atomic Al adsorbed on Al/Ru-terminated RuAl(110) by RPBE//rev-vdW-DF2 (remark: the same calculation in rev-vdW-DF2 missed its lab check) -> formation energy (against Al(s)) -0.63 eV
near-interface V_Ga at SiO₂/GaN(11̄00), 6.2 Å into the GaN from interface 2, at a site bonded to 4 N, Fermi level at the VBM of GaN, against α-Ga by HISS (remark: one site in one model; a broken-symmetry spin state; a hybrid's energy for a metal is a doubtful reference; not checked against measurements) -> formation energy (charge +1) 6.77 eV
NH adsorbed on Al/Co-terminated CoAl(110) precovered with 14.3 Al per nm², 0.91 nm² cell by rev-vdW-DF2 (remark: this method missed its lab check on clean surfaces) -> formation energy (against NH3(g) and H2(g)) -1.30 eV, change in adsorption energy from the clean surface (positive if weaker) -0.80 eV
Ti(HCl)(NH2)CpCl2 adsorbed on N/Ti-terminated TiN(100) by RPBE//rev-vdW-DF2 (remark: the same calculation in rev-vdW-DF2 missed its lab check; some starts fell apart, so it may be short-lived) -> formation energy (against Ti(s), CH4(g), HCl(g), NH3(g) and H2(g)) 2.66 eV
Ga vacancy near the interface of SiO₂ on polar Al₀.₂₅Ga₀.₇₅N, 1.2 Å into the Al0.25Ga0.75N from interface 2, the N face, (000-1), of Al0.25Ga0.75N against SiO2, at a site bonded to 4 N, Fermi level at the VBM of Al0.25Ga0.75N, against α-Ga by HSE06 (remark: one site in one model; the defect moves or rebonds away from this site; a hybrid's energy for a metal is a doubtful reference; not checked against measurements) -> formation energy (charge -1) 8.01 eV, formation energy (charge -2) 9.89 eV
Ga on Si's site near the interface of Si3N4 on the polar faces of GaN, 5.6 Å into the amorphous Si3N4 from interface 1, the Ga face, (0001), of GaN against Si3N4, at a site bonded to 4 N, Fermi level at the VBM of GaN, against α-Ga and Si by HSE06 (remark: one site in one model; includes a wider rearrangement of the stack; its depth differs with its charge; a hybrid's energy for a metal is a doubtful reference; not checked against measurements) -> formation energy (charge +1) 0.37 eV
interstitial Cl in amorphous In-Ga-Zn oxide (In:Ga:Zn = 1:3:2), at a site where it rests at charge -1 as a chloride ion, with Cl bonded to Ga at 2.35 Å, Ga at 2.55 Å, Fermi level at the conduction band minimum, against ½Cl2 by r2SCAN (remark: a learned potential made the glass; not checked against measurements; one site in one model; includes a lasting rearrangement of the glass) -> formation energy (charge -1) -1.25 eV
CHOH adsorbate on Ru(0001) predosed with 0.6 p-cymene per square nanometre, 1.59 nm² cell, cymene: p-cymene by RPBE//rev-vdW-DF2 (remark: the same calculation in rev-vdW-DF2 missed its lab check on clean surfaces; an adsorbed state may be short-lived) -> formation energy (against CH4(g), H2O(g) and H2(g)) 2.15 eV
SiHCl₂ adsorbed on Si-terminated PtSi(011) (axes b < a < c) precovered with 6.3 Cl per nm², lateral cell area: 1.58 nm² by rev-vdW-DF2 (remark: this method missed its lab check on clean surfaces) -> formation energy (against HCl(g), SiH4(g) and H2(g)) -1.73 eV, change in adsorption energy from the clean surface (positive if weaker) 0.90 eV
SiH3 adsorbed on Ni-terminated δ-Ni2Si(100) (axes b < a < c) precovered with 22.9 Ni per nm², lateral cell area: 1.05 nm² by optB88-vdW//rev-vdW-DF2 (remark: the same calculation in rev-vdW-DF2 missed its lab check on clean surfaces) -> formation energy (against SiH4(g) and H2(g)) -2.11 eV, change in adsorption energy from the clean surface (positive if weaker) -0.47 eV
Hf(NH₃)(N(CH₃)₂)4 on HfN(100) (Hf/N-terminated) by optB88-vdW//rev-vdW-DF2 (remark: the same calculation in rev-vdW-DF2 missed its lab check) -> formation energy (against Hf(s), CH4(g), NH3(g) and H2(g)) 1.57 eV
Ga vacancy near the interface of Si₃N₄ on polar Al₀.₂₅Ga₀.₇₅N, 5.8 Å into the Al0.25Ga0.75N from interface 1, the metal face, (0001), of Al0.25Ga0.75N against Si3N4, at a site bonded to 4 N, Fermi level at the VBM of Al0.25Ga0.75N, against α-Ga by HSE06 (remark: one site in one model; the defect moves or rebonds away from this site; a hybrid's energy for a metal is a doubtful reference; not checked against measurements) -> formation energy (charge +4) 3.98 eV, formation energy (charge +3) 4.20 eV, formation energy (charge +2) 5.40 eV
C on Si's site near the interface of nitrided SiO2 on the polar faces of 4H-SiC, 1.1 Å into the 4H-SiC from interface 2, the C face, (000-1), of 4H-SiC against nitrided SiO2, at a site bonded to 2 C + 2 N, Fermi level at the VBM of 4H-SiC, against graphite and Si by HISS (remark: one site in one model; not checked against measurements) -> formation energy (charge -1) 7.45 eV, formation energy (charge -2) 10.20 eV, formation energy (charge -3) 14.63 eV
SiH2I adsorbed on Si-terminated tetragonal WSi2(112) precovered with 14.5 Si per nm², 1.24 nm² cell by r2SCAN+rVV10//rev-vdW-DF2 (remark: the same calculation in rev-vdW-DF2 missed its lab check on clean surfaces; an adsorbed state may be short-lived; the search may have missed a lower arrangement of the layer) -> formation energy (against SiH4(g), HI(g) and H2(g)) -1.93 eV
H adatom on the Rh(211) surface with an initial H areal density of 11.2 nm⁻², lateral cell area: 1.07 nm² by RPBE//rev-vdW-DF2 (remark: the same calculation in rev-vdW-DF2 missed its lab check on clean surfaces) -> formation energy (against H2(g)) -0.29 eV, change in adsorption energy from the clean surface (positive if weaker) 0.14 eV
V_Si near the Si₂N₂O/Si(001) interface, on the Si side, 2.3 Å from interface 1, site with 4 Si nearest neighbors, Fermi level at the Si valence band maximum, Si reservoir by HSE06 (remark: one site in one model; a nearby site is lower; a lower state of another sort isn't counted; not converged with the cell's size; not checked against measurements) -> formation energy (charge -2) 5.79 eV
Ru/Si-terminated CsCl-type RuSi(110) precovered with 12.3 F per nm², with SiH₃ adsorbed, lateral cell area: 0.97 nm² by optB88-vdW//rev-vdW-DF2 (remark: the same calculation in rev-vdW-DF2 missed its lab check on clean surfaces; the surface itself rearranges; the layer rearranges into a lower form than its reference; may include a further rebuilding of the surface) -> formation energy (against SiH4(g) and H2(g)) -0.11 eV, change in adsorption energy from the clean surface (positive if weaker) 1.10 eV
interstitial O near the interface of amorphous Al2O3 on amorphous SiO2, 4.7 Å into the amorphous Al2O3 from interface 1, bonded to 2 Al + 1 O at charge +1, bonded to 3 Al at charge -2, Fermi level at the VBM of amorphous Al2O3, against O2 molecules by HSE06 (remark: one site in one model; includes a wider rearrangement of the stack; its depth differs with its charge; not checked against measurements) -> formation energy (charge +1) 0.46 eV
CH₂C adsorbed on Ir(111) with an C precoverage of 3.9 nm⁻², lateral cell area: 1.03 nm² by optB88-vdW//rev-vdW-DF2 (remark: the same calculation in rev-vdW-DF2 missed its lab check on clean surfaces; the search may have missed a lower arrangement of the layer) -> formation energy (against CH4(g) and H2(g)) 1.90 eV, change in adsorption energy from the clean surface (positive if weaker) 0.47 eV
Al on Ga's site near the interface of amorphous HfO2 on amorphous InGa3Zn2O8, 0.6 Å into the amorphous InGa3Zn2O8 from interface 2, at a site bonded to 4 O, Fermi level at the VBM of amorphous InGa3Zn2O8, against fcc Al and α-Ga by r2SCAN (remark: one site in one model; not checked against measurements) -> formation energy (charge 0) -2.79 eV
Ta(CH₃OH)(CH₃O)₄(NH)(ads) on nitrogen-terminated ε-TaN(101̄1) by rev-vdW-DF2 (remark: this method missed its lab check; some starts fell apart, so it may be short-lived) -> formation energy (against Ta(s), CH4(g), H2O(g), NH3(g) and H2(g)) -2.42 eV
interstitial H near the interface of HfO2 on In-terminated InAs(001), 0.8 Å into the amorphous HfO2 from interface 1, the upper cation-terminated (001) face of InAs against HfO2, bonded to 1 O at charge +1, bonded to 1 Hf + 1 In at charge -1, Fermi level at the VBM of InAs, against H2 molecules by HSE06 (remark: one site in one model; not checked against measurements) -> formation energy (charge +1) -1.12 eV, formation energy (charge -1) 1.53 eV
an O vacancy near the interface of HfO2 on GaN(0001), 3.9 Å into the amorphous HfO2 from interface 2, the N face, (000-1), of GaN against HfO2, at a site bonded to 4 Hf, Fermi level at the VBM of GaN, against O2 molecules by HSE06 (remark: one site in one model; the defect moves or rebonds away from this site; a lower structure may be missing; not checked against measurements) -> formation energy (charge +2) -0.83 eV
H interstitial in amorphous In-Mg-O (In:Mg = 5:1), mean over 3 sites with 1 In + 1 Mg around the site, Fermi level at the conduction band minimum, against ½H2 by HSE06 (remark: a learned potential made the glass; not checked against measurements) -> formation energy (charge -1, counting only the hydride at -1) 1.71 eV